1. Ge2Te3 (R-3m), (11-20) surface, 4.1 Å film: PBEsol calculated Eg 0.0 eV
2. lanthanum sesquiselenide (P21/m), (1 1 0) facet, 11.3 Å film: HISS calculated Eg 2.3 eV; vs observed: bulk La2Se3 (I-43d): band gap 2.3 eV
3. Nb4Co4Si3Ge (P-43m): PBEsol calculated Eg 0.8 eV
4. TiPtAg (P2/m): r²SCAN-L calculated Eg 0.0 eV
5. La3Rh2NiSn3 (P-62m), (10-10) facet, 6.5 Å film: HSE06 calculated Eg 0.0 eV
6. ordered Sn0.5Ge0.25Si0.25 (P21/m): LDA calculated Eg 0.0 eV
7. La3AuZn2 (P4/mmm), (110) surface, 7.9 Å film: HSE06 calculated Eg 0.0 eV
8. Ir2RhAl8, (001) thin film, about 11 Å thick (on the ordered crystal's own axes), with Ti for the outermost Al: HSEsol calculated Eg 0.0 eV
9. Ag3Sn, (100) thin film, about 9 Å thick ({11-20} on the underlying hexagonal axes), with Cu for the outermost Ag: PBEsol calculated Eg 0.0 eV
10. RuNi2Cu (R3m), (11-20) facet, 6.4 Å film: PBEsol calculated Eg 0.0 eV
11. Li2OsCl6 (R-3), ultrathin sheet, 2 layers: HSE06 (remark: doubtful) calculated Eg 1.3 eV
12. ScGaAl (Pnma): HSE06 calculated Eg 0.0 eV
13. GaAlBAs3 (Imm2), (100) surface, 7.5 Å film: vdW-DF3-opt2 calculated Eg 0.2 eV
14. HfPd2Au6 (C2/m), (1 0 0) facet, 11.7 Å film: HSE06 calculated Eg 0.0 eV
15. Mg3Zr2 (R-3m), (10-11) facet, 11.0 Å film: v2-sregTM calculated Eg 0.0 eV
16. ZnCuSn2O6 (R3): HSEsol calculated Eg 0.0 eV
17. V3SbRh12 (Im-3m): r2SCAN calculated Eg 0.0 eV
18. ordered K2.5Li0.5Sb (R-3m): r2SCAN calculated Eg 1.1 eV
19. ordered In0.2Al0.8P0.8As0.2 (R3m): HSE06 calculated Eg 1.9 eV
20. RuBiAs (P21/c), (010) surface, 6.4 Å film: r2SCAN calculated Eg 0.0 eV
21. La3Ir2PtSn3 (P-62m), (10-10) facet, 13.0 Å film: HSE12s calculated Eg 0.0 eV
22. MoRu4Ni3 (Pmm2): HSE06 calculated Eg 0.0 eV
23. Cs2TlMnCl6 (Fm-3m), (1 1 0) facet, 7.5 Å film: HSE12s calculated Eg 1.5 eV
24. Ge3Si2C3 (Fmm2): PBEsol (remark: doubtful: the gap is so narrow that the bands may be crossed or inverted) calculated Eg 0.1 eV